Calculations on Ca3 Cd2 Zn2 [Immm] with HSE06 yield a bulk modulus of 31 GPa.

With PBEsol, we obtain for Sr3PSb [Pmmn] a bulk modulus of 37 GPa.

Calculations on Ge2 Ir2 La1 Mg1 [P-3m1] with r2SCAN yield a bulk modulus of 125 GPa.

With PBEsol, we obtain for Mn1 V4 W3 [P4/mmm] a bulk modulus of 262 GPa.

Calculations on SrIn2O4 [Fd-3m] with MACE-MPA-0 (machine-learned potential) yield a bulk modulus of 110 GPa.

With PET-OMat-S (machine-learned potential), we obtain for Al4 Ni5 Zr1 [P4/mmm] a bulk modulus of 150 GPa.

Calculations on GdLa2O3 [P-3m1] with SevenNet-l3i5 (machine-learned potential) yield a bulk modulus of 142 GPa.

Calculations on MnHfSb2 [P-3m1] with PET-OMat-S (machine-learned potential) yield a bulk modulus of 78 GPa.

With SevenNet-0 (machine-learned potential), we obtain for Ru1 Ti3 [Cmcm] a bulk modulus of 131 GPa.

With PBEsol, we obtain for Pt3 Sr2 Zn6 [P-62m] a bulk modulus of 72 GPa.

Calculations on Fe4 Mn1 Ni2 Pt1 [Cm] with PET-OMat-S (machine-learned potential) yield a bulk modulus of 167 GPa.

Calculations on Co10 Cu1 Ni1 [Cm] with MACE-MPA-0 (machine-learned potential) yield a bulk modulus of 193 GPa.

Calculations on Al1 In1 N1 Sb1 [P3m1] with PET-OMAD-S (machine-learned potential) yield a bulk modulus of 68 GPa.

Calculations on Al3 As8 Ga1 Sr6 [P1] with PET-OMAD-S+D3(BJ) (machine-learned potential) yield a bulk modulus of 50 GPa.

With PBEsol, we obtain for Ge1 Ni4 Pd4 Sn3 [Cm] a bulk modulus of 154 GPa.

With MACE-MPA-0 (machine-learned potential), we obtain for O1 Zn2 Zr3 [P4₁32] a bulk modulus of 126 GPa.